r2SCAN+rVV10 predicts that Pb(NH3)2Cl2 (space group C2/m) has an electron effective mass of 0.75 electron masses. r2SCAN+rVV10 gives monoclinic Mg(ClO₄)₂·4H₂O (space group C2/m, monoclinic) an electron effective mass of 0.58 electron masses. r2SCAN+rVV10 predicts that orthorhombic C₆H₄CrErNO₆ (space group P2₁2₁2₁, orthorhombic) has an electron effective mass of 13.00 electron masses. DFT (r2SCAN) predicts that rhombohedral niobium sesquioxide (space group R3̄, rhombohedral) has an electron effective mass of 5.30 electron masses. DFT (r2SCAN) predicts that Rb3TlBe2F8 (space group P-3m1) has an electron effective mass of 2.10 electron masses. DFT (r2SCAN) gives MgAl2Si6O16 (space group P1) an electron effective mass of 0.56 electron masses. DFT (r2SCAN) gives Ba3LuRuIrO9 (space group P63mc) an electron effective mass of 5.30 electron masses. r2SCAN+rVV10 gives Rb3AlAs2 (space group Ibam) an electron effective mass of 0.19 electron masses. r2SCAN+rVV10 gives monoclinic Ba1 Pb2 Rb2 S4 (space group C2/m, monoclinic) an electron effective mass of 0.43 electron masses. r2SCAN+rVV10 gives trigonal Br6 Sn1 Tl1 Tm1 (space group P312, trigonal) an electron effective mass of 1.30 electron masses. DFT (r2SCAN) gives monoclinic Li4 O6 Pd1 Sb1 (space group C2, monoclinic) an electron effective mass of 4.20 electron masses. r2SCAN+U gives tetragonal cobalt antimonate (space group P4₂/mnm, tetragonal) an electron effective mass of 0.29 electron masses.